Calculated properties

Formula  Space group  System  Method  Result
CdPb2S3  Immm  +1.5% isotropic strain within the (001) plane  GLLB-SC  calculated E_g (direct) 1.928 eV
Ca2BaBr6  P-31m  +2.4% uniaxial deformation along [0001], cell otherwise fixed  DFT-HSE06  calculated E_g (direct) 5.890 eV; energy relative to the unstrained structure 1.539 meV atom⁻¹; stress along the uniaxial loading direction (positive for tension) 0.541 GPa